{"formula": "β-gallium oxide", "case": "point defect Sr(Ga), 6-fold O-coordinated Ga site, mean distance 2.00 Å, total magnetic moment 2 μB for q = +1 and 1 μB for q = 0, metastable configuration for q = 0", "xc": "r2SCAN", "remark": "the same atoms are lower as another defect; one charge would lose its carrier to a band; the host also self-traps holes; from an extrapolated curve; such barriers missed their lab check, and real ones can be far lower", "Eb,p (classical, CC diagram, q = 0 before capture) [eV]": 0.15, "non-radiative hole-capture barrier by Marcus theory, starting from charge state 0 [eV]": 0.16}